| compound | space group | case | functional | remark | result |
|---|---|---|---|---|---|
| ThCs2Cl5I | I4mm | - | AK13 | - | orientationally averaged effective hole mass (harmonic average) 2.131 m0 |
| Mn3Pt | P63/mmc | - | MACE-MPA-0 (machine-learned potential) | - | E_f -0.19 eV/atom |
| Hg4CdSe3Te2 | Imm2 | - | PET-OMat-S (machine-learned potential) | - | Voigt–Reuss–Hill shear modulus 13.95 GPa; E_VRH 37.20 GPa; polycrystalline Poisson's ratio ν (Hill average) 0.333; longitudinal wave velocity of the polycrystalline aggregate 2.811 km s⁻¹; transverse sound velocity vt of the polycrystalline aggregate 1.405 km s⁻¹; θD from elastic constants 146.2 K |
| ZnPb2I6 | P-31m | - | r2SCAN+D3(BJ) | - | wavenumber of the lowest-lying optical phonon at the Brillouin zone centre (negative if imaginary) 10.22 cm-1 |
| HgZnSSe | P3m1 | +2% biaxial strain in the (0001) plane | r2SCAN meta-GGA | - | E_strained − E_unstrained 5.557 meV atom⁻¹; average of the two in-plane principal stresses (tension taken as positive) 1.800 GPa |
| LaYCu2O6 | R32 | - | HSE06 hybrid DFT | - | atomic volume 11.0 Å3/atom |
| BiSr2SbO6 | R-3 | - | HSE06 hybrid DFT | - | calculated band-gap energy 3.34 eV |
| Ga3BP4 | R3m | -1% uniaxial strain along [0001] | r2SCAN meta-GGA | doubtful | static dielectric constant ε0 11.0 |
| InAgLaSr | F-43m | - | MACE-MPA-0 (machine-learned potential) | without LO-TO splitting | ω_max(Γ) 113 cm-1 |
| ThAgLiK2O4 | Cm | - | r2SCAN meta-GGA | - | atomic volume 16.7 Å3/atom |
| SnTaZrS6 | P3m1 | - | r2SCAN+D3(BJ) | - | atomic volume 21.6 Å3/atom |
| Sc2AsO2 | I4/mmm | - | DFT (PBEsol) | without LO-TO splitting | ω_max(Γ) 630 cm-1 |